Simulation summary

InAu2SbBi2, slab model of the (11-20) surface, roughly 9 angstroms thick, using the ordered phase's crystallographic axes / GGA-PBEsol (remark: doubtful) / density of states within about 0.2 eV of the Fermi level: 0.496 states/eV per atom
Y5PdIn4 in P4/mmm, (110) surface, 5.0 Å film / HISS / density of states within about 0.2 eV of the Fermi level: 0.680 states/eV per atom
CuAg4(110) in P4/mmm, 8.1 Å thin film / r²SCAN (remark: doubtful) / density of states within about 0.2 eV of the Fermi level: 0.258 states/eV per atom
La2C2O in C2/c / HSE / density of states within about 0.2 eV of the Fermi level: 0.252 states/eV per atom
Hf2PtGe2 in C2/m, (010) surface, 6.1 Å film / r²SCAN / density of states within about 0.2 eV of the Fermi level: 0.675 states/eV per atom
VRh2Ga in P4/mmm / DFT-LDA / density of states within about 0.2 eV of the Fermi level: 0.671 states/eV per atom / mean Fermi velocity: 4.473 10⁵ m/s
Zn3NiPt(001) in C2/c, 4.3 Å thin film / r2SCAN+rVV10 (remark: doubtful) / density of states within about 0.2 eV of the Fermi level: 0.469 states/eV per atom
Ni2CuAl in I4/mmm, (100) surface, 3.7 Å film / r2SCAN+rVV10 / density of states within about 0.2 eV of the Fermi level: 0.605 states/eV per atom
Ni2Ti2GeSi(010) in Pmc21, 14.0 Å thin film / vdW-DF-cx / density of states within about 0.2 eV of the Fermi level: 0.662 states/eV per atom
Zr4RhGa in I422, (100) surface, 9.9 Å film / HSE / density of states within about 0.2 eV of the Fermi level: 0.673 states/eV per atom
Au2RhNb2 in Immm / r2SCAN+SOC / density of states within about 0.2 eV of the Fermi level: 0.677 states/eV per atom
SrRuIrSi2 in I-4m2, (100) surface, 12.5 Å film / DFT-LDA / density of states within about 0.2 eV of the Fermi level: 0.520 states/eV per atom
Pd2NiSb6 in P-31m, (10-10) surface, 17.2 Å film / GGA-PBEsol / density of states within about 0.2 eV of the Fermi level: 0.534 states/eV per atom
Ti5Rh4Pt in P4/mmm, (101) surface, 11.4 Å film / WC / density of states within about 0.2 eV of the Fermi level: 1.069 states/eV per atom
Sn2InPdBa, slab model of the (100) surface, thickness ≈ 10 Å, indices referred to the ordered cell, Al substituted for the outermost In / HSE12s+SOC / density of states within about 0.2 eV of the Fermi level: 0.465 states/eV per atom
MgPd8 in I4/mmm, (100) surface, 12.4 Å film / HSE / density of states within about 0.2 eV of the Fermi level: 0.854 states/eV per atom
AlZnY2(110) in Fm-3m, 12.6 Å thin film / r2SCAN+D3(BJ)-ATM+SOC / density of states within about 0.2 eV of the Fermi level: 0.894 states/eV per atom
LaPtAuGa2 in P4/nmm / WC (remark: doubtful) / density of states within about 0.2 eV of the Fermi level: 0.542 states/eV per atom
AlNb2Ta in P4/mmm / r²SCAN / density of states within about 0.2 eV of the Fermi level: 0.596 states/eV per atom
Pt3Cu2 in R-3m, (0001) surface, 10.8 Å film / DFT-LDA / density of states within about 0.2 eV of the Fermi level: 1.000 states/eV per atom
Al4PtGe, slab model of the (101) surface, thickness ≈ 14 Å, indices referred to the ordered cell, Tl substituted for the outermost Al / HSE / density of states within about 0.2 eV of the Fermi level: 0.175 states/eV per atom
Ir2Ta, slab model of the (010) surface, roughly 12 Å in thickness, outermost Ir sites occupied by Co / GGA-PBEsol / density of states within about 0.2 eV of the Fermi level: 0.797 states/eV per atom / spin polarisation near the Fermi level: -21.44 % / largest spin moment on one atom: 0.630 μB
WNbS3Se in P21/m, nanosheet, number of layers: 1 / MS1 / density of states within about 0.2 eV of the Fermi level: 0.400 states/eV per atom
bismuth(10-10) in P63/mmc, 9.3 Å thin film / HSE (remark: doubtful) / density of states within about 0.2 eV of the Fermi level: 0.194 states/eV per atom
GaPtV in I4mm / r2SCAN+SOC / density of states within about 0.2 eV of the Fermi level: 0.749 states/eV per atom / mean Fermi velocity: 2.439 10⁵ m/s
Rh5Ge3(100) in Pbam, 8.1 Å thin film / GGA-PBEsol / density of states within about 0.2 eV of the Fermi level: 0.752 states/eV per atom
Al6CuRu2(100) in C2/m, 16.7 Å thin film / r²SCAN / density of states within about 0.2 eV of the Fermi level: 0.308 states/eV per atom
ZnTi8Sb2(001) in C2/m, 19.1 Å thin film / GGA-PBEsol / density of states within about 0.2 eV of the Fermi level: 1.315 states/eV per atom
Al2InZn2, slab model of the (100) surface, thickness ≈ 10 Å, indices referred to the ordered cell, Tl substituted for the outermost In / AM05 / density of states within about 0.2 eV of the Fermi level: 0.414 states/eV per atom
AlCuNiIr, slab model of the (110) surface, with a thickness of about 8 Å / HSE / density of states within about 0.2 eV of the Fermi level: 0.357 states/eV per atom
Al3PtTaTi(110) in Amm2, 8.2 Å thin film / TASK / density of states within about 0.2 eV of the Fermi level: 0.508 states/eV per atom
Nb2AlTiC4 in C2/m / HSE12s / density of states within about 0.2 eV of the Fermi level: 0.158 states/eV per atom